Simulation summary

- ZnGa2S4 (P-42m, No. 111), point defect Au_Zn, 1 of 4 replaced: r2SCAN meta-GGA net spin magnetisation per cell 1 μ_B, maximum local spin moment 0.213 μ_B
- CaAg5F8 (I-4, No. 82), point defect Cu_Ag (4-fold site), 1 of 10 replaced: WC (remark: doubtful: the run may have ended in a false, metastable or unconverged electronic or spin state) net spin magnetisation per cell 0.000 μ_B, maximum local spin moment 0.000 μ_B
- ordered Hg0.375Zn0.625S0.625Se0.375 (P3m1, No. 156), point defect Va_Hg (q = 0) (site 3 of 3), periodic cell with 48 atoms: r2SCAN meta-GGA (remark: doubtful) net spin magnetisation per cell 0.222 μ_B, maximum local spin moment 0.052 μ_B
- ordered Sc0.875Al0.125N (Pmmm, No. 47), point defect Va_Sc (q = 0) (site 2 of 4), periodic cell with 32 atoms: DD-PBE0 (remark: doubtful) net spin magnetisation per cell 0.500 μ_B, maximum local spin moment 0.101 μ_B
- SrYAgSe3 (C2/m), neutral Se-on-Ag antisite, 36-atom cell: r2SCAN meta-GGA net spin magnetisation per cell 1 μ_B, maximum local spin moment 0.233 μ_B
- LaYO3 (P-6m2, No. 187), point defect As_O, 1 of 18 replaced: DFT (PBEsol) net spin magnetisation per cell 1 μ_B, maximum local spin moment 0.477 μ_B
- CrSbSe3 (Pnma), Ni substituting for Cr, 1 in 8: r2SCAN meta-GGA net spin magnetisation per cell 22 μ_B, maximum local spin moment 3.068 μ_B
- CaIrO3-type MgGeO3, point defect Ti_Mg, 1 of 6 replaced: r2SCAN meta-GGA (remark: doubtful: the moment doesn't fit the electron count, so bands are partly filled on this k-mesh) net spin magnetisation per cell 1.72 μ_B, maximum local spin moment 1.236 μ_B
- ordered In0.875Al0.125As (R3m, No. 160), point defect Va_As (q = 0) (site 8 of 8), periodic cell with 48 atoms: r2SCAN+D3(BJ)-ATM (remark: doubtful: the moment doesn't fit the electron count, so bands are partly filled on this k-mesh) net spin magnetisation per cell 0.875 μ_B, maximum local spin moment 0.123 μ_B
- MgAl2Se4, point defect Cd_Al in a sheet, 1 of 8 replaced: r2SCAN meta-GGA (remark: doubtful: the moment doesn't fit the electron count, so bands are partly filled on this k-mesh) net spin magnetisation per cell 0.778 μ_B, maximum local spin moment 0.172 μ_B
- Sr3GeO5 (I4/mcm, No. 140), point defect B_Ge, 1 of 4 replaced: BLYP net spin magnetisation per cell 0.999 μ_B, maximum local spin moment 0.124 μ_B
- chalcopyrite AgAlSe2 (I-42d, No. 122), point defect Pd_Ag, 1 of 10 replaced: DFT (PBEsol) net spin magnetisation per cell 1 μ_B, maximum local spin moment 0.448 μ_B